Calculations on a Zn atom (bonded to 4 O; 2.61 Å from the defect) at interstitial H (charge -1; as a hydroxyl; nearest metals Zn at 2.4 Å, Zn at 2.6 Å, In at 2.8 Å, In at 2.8 Å and In at 2.9 Å) in amorphous-phase InGaZnO$_{4}$ with DFT (r2SCAN) (remark: such values missed their lab check; a learned potential made the glass; it may ionize in a larger cell; metals trap two of the electrons, and in HSE06 such forms are almost never as stable as charge +1) yield an electric quadrupole interaction constant C_Q(⁶⁷Zn) of 20.2 MHz and an electric field gradient asymmetry parameter of 0.62.
With DFT (r2SCAN), we obtain for a substitutional yttrium impurity at the aluminum site in α-aluminium oxide (net spin 1 μB at charge +1 and 0 μB at charge 0) (remark: one charge would lose its carrier to a band; depends on the cell's size) a mass-weighted structural difference ΔQ = (Σ m$_{i}$ ΔR_i²)^½ between charge states +1 and 0 of 0.52 amu^½ Å and a max. atomic displacement, +1/0 of 0.04 Å.
Calculations on a substitutional palladium impurity at the silicon site in alpha-quartz silicon(IV) oxide (space group P3$_{2}$21) (net spin 0 μB at charge -2 and 1 μB at charge -3) with DD-r2SCAN (remark: an unsure charge correction; a lower state was found) yield a mass-weighted structural difference ΔQ = (Σ m$_{i}$ ΔR_i²)^½ between charge states -2 and -3 of 10.01 amu^½ Å and a max. atomic displacement, -2/-3 of 1.06 Å.
With rev-vdW-DF2, we obtain for the elementary step CHCHCHCH(CH)O* + O* → CHCHCHCH(C)O* + OH* on Mo(111) (remark: this method missed its lab check) an activation energy relative to the separately adsorbed reactants of 1.03 eV.
With DD-r2SCAN, we obtain for the boron-zinc pair (B$_{\mathrm{Si}}$–Zn$_{\mathrm{Si}}$) in diamond cubic elemental silicon (space group Fd$\bar{3}$m) (in its lowest form at each charge) a V$_{rel}$ (q = -1, E$_{F}$ = VBM) of -8.3 Å³, a relaxation volume (charge state -1, electron reservoir at the CBM) of -5.5 Å³, a gradient of formation energy against tensile biaxial strain, (001) plane, charge -1, p-type limit (E$_{F}$ at VBM) of 65 meV/%, a minimum ∂E$_{form}$/∂ε over orientations, uniaxial tension along [110] with lateral relaxation, charge state -1, Fermi level at E$_{v}$ of 12 meV/% and a max ∂E$_{form}$/∂ε for [110] uniaxial stress, tension positive, maximum taken over orientations, charge state q = -1, ε$_{F}$ = VBM of 49 meV/%.
With RPBE//r2SCAN+rVV10, we obtain for the reaction Hf* + 2 Ga(CH3)3(g) → [2 Ga in Hf's place, with 2 CH3 adsorbed]* + Hf(CH3)4(g) at a top Hf atom (originally bonded to 6 O) on bare monoclinic HfO2(-111) (1.31 nm² cell) (remark: not checked against measurements) a ΔE$_{rxn}$ of the conversion of 3.99 eV.
Calculations on fcc Rh(100) with 7.8 N atoms per nm², deposited at random and annealed (mean of 2 samples, 116 Å² surface cell) with DFT (r2SCAN) yield an average Rh-N bonding distance, added atoms to substrate atoms of 1.94 Å.
With a mean-field microkinetic model on optB88-vdW//rev-vdW-DF2 (worse than guessing on published processes), we obtain for Ru-on-Ru(0001) thermal ALD (Ru(CH$_{2}$CHCH$_{2}$)$_{2}$(cod) → (CH$_{3}$)$_{3}$CNH$_{2}$) (doses: 10 Pa for 2 s then 100 Pa for 10 s, with 5 s purges, cod: 1,5-cyclooctadiene) (remark: this model missed its lab check; the model has no sink for the precursor's carbon, so any that stays limits growth; no growth of Ru, with solid C favoured; that may be false, as this functional puts deposition too far uphill) a net Ru GPC at 100 °C of 0.00 atoms/nm², a net Ru GPC at 200 °C of 0.00 atoms/nm², a net Ru GPC at 300 °C of 0.00 atoms/nm² and a net Ru GPC at 400 °C of 0.00 atoms/nm².
With PBEsol + dilute-defect thermodynamics, we obtain for a native aluminum interstitial in vanadium trialuminide (Al$_{3}$V) (space group I4/mmm) (D022 structure) (remark: not checked against measurements; a host atom left its site as it relaxed; may not be converged with the cell's size) an effective energy of formation of the defect at low temperature, stoichiometric crystal of 5.04 eV.
With ωB97M-V//PBE0-D3(BJ), we obtain for the gas-phase reaction AlMe2(nPr) → AlHMe2 + propene (remark: not checked against measurements) a ΔH$_{rxn}$ at 298 K of 111.3 kJ/mol, a reaction Gibbs energy, Δ$_{r}$G, at T = 298 K and p = 1 bar of 65 kJ/mol, a reaction Gibbs energy, Δ$_{r}$G, at T = 500 K and p = 1 bar of 31 kJ/mol and a reaction Gibbs energy, Δ$_{r}$G, at T = 700 K and p = 1 bar of -2 kJ/mol.
Calculations on gaseous Ga(dmae) (name: (2-dimethylaminoethoxo)gallium) with binary-encounter-Bethe (BEB) theory on Hartree-Fock orbitals with an ωB97M-V threshold (remark: not checked against measurements) yield a Maxwellian electron-impact ionization rate coefficient at T$_{e}$ = 2 eV of 6.5e-16 m³/s, a Maxwellian electron-impact ionization rate coefficient at T$_{e}$ = 3 eV of 4.1e-15 m³/s, a Maxwellian electron-impact ionization rate coefficient at T$_{e}$ = 5 eV of 2.3e-14 m³/s and a Maxwellian electron-impact ionization rate coefficient at T$_{e}$ = 10 eV of 1.1e-13 m³/s.
Calculations on gaseous TiCp2Me⁻ (triplet, anion of: bis(cyclopentadienyl)(methyl)titanium) with B2GP-PLYP-D3(BJ)//ωB97X-D3(BJ) (remark: the singlet is spin-contaminated, so the true gap may differ much) yield a ΔE$_{elec}$(singlet − triplet) of 0.14 eV.
With r2SCAN+rVV10, we obtain for the reaction Ga* + 3 F* + Sn(acac)2(g) → Ga vacancy + GaF2(acac)(g) + SnF(acac)(g) at a top Ga atom (originally bonded to 5 F) on amorphous form of GaF$_{3}$ (1.39 nm² cell) (remark: this method missed its lab check on which materials etch; one site of one small amorphous model) a ΔE$_{overall}$ per atom removed of 1.78 eV.
With CCSD(T)//ωB97X-D3(BJ), we obtain for dissociative electron attachment to gas-phase TaBr producing Ta⁻ and Br (remark: not checked against measurements; includes a large, rough spin-orbit shift; a ground state's spin is unsure; an atom's spin-orbit lowering may be too small) a reaction threshold energy from thermochemistry at 0 K of 3.59 eV.
With r2SCAN-D4//ωB97X-D3(BJ), we obtain for the gas-phase ion-pair formation e⁻ + Si(iBu)Cl3 → SiCl3⁻ + iBu⁺ (rearranged) + e⁻ (remark: not checked against measurements) a reaction threshold energy from thermochemistry at 0 K of 7.31 eV.
With ωB97M-V//ωB97X-D3(BJ), we obtain for the gas-phase dissociation Mg(vinyl)Cl⁺ → Mg(vinyl)⁺ + Cl (remark: not checked against measurements) an E$_{diss}$ at 0 K of 2.57 eV.
Calculations on an H atom (neighbours Zn at 1.76 Å (which has 4 O); nearest O at 2.31 and 2.54 Å) with the most spin in its sphere at interstitial H (charge 0; as H on metal; nearest metals Zn at 1.8 Å, Zn at 2.4 Å, Zn at 2.4 Å, Zn at 2.7 Å and Zn at 3.1 Å) in non-crystalline In–Ga–Zn oxide with [In]:[Ga]:[Zn] = 1:1:2 with LAK on r2SCAN geometries (remark: a learned potential made the glass; this form is never the stable one in HSE06) yield a ¹H isotropic hyperfine coupling constant of 946 MHz, a principal hyperfine parameter A$_{ii}$ of ¹H (smallest in magnitude) of 944 MHz, a ¹H hyperfine interaction along the principal axis of second-strongest coupling of 946 MHz and a principal value of A(¹H) with the largest magnitude of 947 MHz.
Calculations on the reaction [C4H7O2]* + Ru(EtCp)2 → EtCp* + [C4H7O2]Ru(EtCp) (Ru(EtCp)2 = bis(ethylcyclopentadienyl)ruthenium) at a full inhibitor layer of butanoic acid (bound by nPrCOOH + NH2* → C4H7O2* + NH3; 4.3 per nm²) on amorphous Si3N4 with 4.3 NH2 and 4.3 NH per nm² (1.16 nm² cell, gas at 10 Pa) with transition-state theory on ωB97M-V//r2SCAN+rVV10 (remark: not checked against measurements; from a constrained structure, not a true saddle; its edge-sharing tetrahedra may be unusually reactive; one patch of a glass that a learned potential made; the final products' energy is unknown; the slab has a lower form; with estimated vibrations) yield a log10 of the net rate per site in s⁻¹ at 150 °C, for this reaction in the absence of competing ones of -89.6, a log10 of the net rate per site in s⁻¹ at 250 °C, for this reaction in the absence of competing ones of -72.8 and a log10 of the net rate per site in s⁻¹ at 350 °C, for this reaction in the absence of competing ones of -61.3.